Formula; Space group; System; Theory; Remark; Result
diamond cubic Si; Fd-3m; C on Si's site next to Pt on Si's site, charge -1, Cs but nearly C3v symmetry, local vibrational mode: the highest of 2; RPBE at r2SCAN's lattice; -; harmonic wavenumber (64-site cell, one k-point) 665 cm-1
tetragonal P42/nmc Hf₀.₅Zr₀.₅O₂ with La substituting 6.25% of the cation sites and charge-compensating vacancies on 1.56% of the O sites; -; Hf₁₅Zr₁₅La₂O₆₃ SQS supercell, one configuration, matched to the polar phase's (111) plane at -1% biaxial strain, own lowest-energy orientation; HSE06 on r2SCAN+rVV10 geometries; "not checked against measurements; the tetragonal cell is distorted, and is tetragonal only on average"; calculated band gap (counting any defect levels) 5.66 eV
molybdenite (MoS₂); P6₃/mmc; interstitial N atom; DD-RSH-CAM; "a lower state may be missing; this method missed its lab check on levels"; "zero phonon line (electron capture at charge 0) 0.79 eV; relaxation energy (electron capture at charge 0) 0.11 eV; mean phonon energy (electron capture at charge 0) 39 meV; lower bound on the Huang Rhys factor (electron capture at charge 0) 3.0; classical barrier to nonradiative capture (electron capture at charge 0) 0.99 eV; emission peak if radiative (electron capture at charge 0) 0.67 eV"
amorphous InGaZnO₄ with a low mass density of 5.53 g cm⁻³; -; "Ga atom (neighbours O at 1.81, 1.84 and 1.89 Å; H at 1.63 Å; nearest metal Ga at 2.99 Å; 1.63 Å from the defect) at an O vacancy holding one H (charge +1; as H on metal; the missing O was bonded to 1 In, 1 Ga and 1 Zn; nearest metals Ga at 1.7 Å, Zn at 2.0 Å, In at 2.3 Å, Ga at 2.8 Å and Ga at 3.3 Å)"; r²SCAN; "such values missed their lab check; a learned potential made the glass; includes a lasting rearrangement of the glass"; "quadrupole coupling C_Q of ⁷¹Ga 16.1 MHz; field-gradient asymmetry η 0.49"
methylated amorphous SiO₂ with 2.8 Si-CH₃/nm² and 1.4 OH/nm² (model of SiOCH); -; reaction benzaldehyde → C7H6O(CH3)* (in which the surface's Si-C bond parts, with what it took from the surface in brackets), supercell area of 1.45 nm²; optB88-vdW//r2SCAN+rVV10; "r2SCAN+rVV10 missed its lab check on barriers; a lower, reacted state exists; one patch of a glass that a learned potential made; the slab may have a lower form"; activation barrier (from the adsorbed state) 3.03 eV
reaction AlFCl₂(g) + e⁻ → AlCl₂⁺(g) + F⁻(g) + e⁻; -; -; ωB97M-V//ωB97X-D3(BJ); not checked against measurements; thermochemical threshold energy at 0 K 11.01 eV
bare (0001) face of ruthenium; -; "H2O adsorbed on a full inhibitor layer of aniline (bound by aniline → C6H6N* + ½ H2; 1.9 per nm²), supercell area of 1.57 nm²"; optB88-vdW//r2SCAN+rVV10; r2SCAN+rVV10 missed its lab check on layers' densities and losses; molecular adsorption energy (negative if bound) -0.82 eV
ordered In₀.₇₅Al₀.₂₅As; P4̄3m; interstitial Mg atom, atomically ordered alloy; r2SCAN+rVV10 with HSE06 band edges + a hydrogenic model with r2SCAN's band mass; "a lower state may be missing; spin-orbit coupling matters here, and is left out"; "transition level above valence band (+2/+1) 1.01 eV; transition level below conduction band (+2/+1) 0.02 eV; transition level above valence band (+1/0) 1.03 eV; transition level below conduction band (+1/0) 0.00 eV"
amorphous In-Ga-Zn oxide (In:Ga:Zn = 4:2:3); -; Zn atom (bonded to 4 O at 1.90 to 2.02 Å), defect-free, quenched sample 5; r²SCAN; "such values missed their lab check; a learned potential made the glass"; "quadrupole coupling C_Q of ⁶⁷Zn -15.2 MHz; field-gradient asymmetry η 0.24"
gaseous Si(NH2)(OMe)2; -; name: amidodimethoxosilicon; ωB97M-V//ωB97X-D3(BJ); not checked against measurements; "vertical ionization energy 7.45 eV; adiabatic ionization energy 5.69 eV; vertical electron affinity 0.45 eV; adiabatic electron affinity 1.32 eV; anion vertical detachment energy 2.16 eV"
sinoite (Si₂N₂O); -; Si vacancy defect, total magnetic moment 1 μB for q = -1 and 0 μB for q = -2, metastable configuration at q = -1; HISS; one charge is never the lowest (negative U); "mass-weighted displacement ΔQ between the charge states (-1/-2) 1.44 amu^½ Å; largest displacement of an atom between the charge states (-1/-2) 0.13 Å"
Ca-V co-doped wurtzite AlN with 33.3% Ca and 16.7% V on the cation sites; -; 0 GPa, Al₂₄Ca₁₆V₈N₄₈ quasirandom supercell, single configuration; DFT-LDA; the same calculation in r2SCAN+rVV10 missed its lab check; electromechanical coupling kt² 3.5 %
reaction cyclo[CH2CH2CHCHCH]* → CpH* + H* on Si-terminated C49-TiSi2(021) (axes a < c < b); -; -; harmonic transition-state theory on rev-vdW-DF2; this method missed its lab check on barriers; "log10 of the forward rate constant in s⁻¹ (200 °C) 3.6; log10 of the forward rate constant in s⁻¹ (300 °C) 5.3; log10 of the forward rate constant in s⁻¹ (400 °C) 6.5; log10 of the backward rate constant in s⁻¹ (300 °C, per site at unit coverages) 5.5"
polar orthorhombic (Pca21) ZrO2 with Al on 6.25% of the cation sites and compensating vacancies on 1.56% of the O sites; -; (111) film at -1% biaxial strain, one quasi-random Zr30Al2O63 cell, single domain, axis 1 the long one and 3 along the polarization as counted from fluorite; r2SCAN+rVV10; "the polar phase is strongly distorted; functionals disagree widely"; "clamped-ion piezoelectric constant e33 0.54 C/m²; internal-strain part of the piezoelectric constant e33 -2.78 C/m²"
gas-phase proton-transfer reaction BBr₃ + CH₃OH → BBr₂OCH₃ + HBr; -; -; ωB97M-V//ωB97X-D3(BJ); -; "reaction enthalpy at 298 K -83.9 kJ/mol; Gibbs energy of reaction at 100 °C and 1 bar -80.9 kJ/mol; Gibbs energy of reaction at 200 °C and 1 bar -80.0 kJ/mol; Gibbs energy of reaction at 300 °C and 1 bar -79.3 kJ/mol; Gibbs energy of reaction at 400 °C and 1 bar -78.5 kJ/mol"
gas-phase dissociative electron attachment e⁻ + InPhCl2 → InPhCl⁻ + Cl; -; -; PBE0-D3(BJ)//ωB97X-D3(BJ); not checked against measurements; thermochemical threshold energy at 0 K 1.58 eV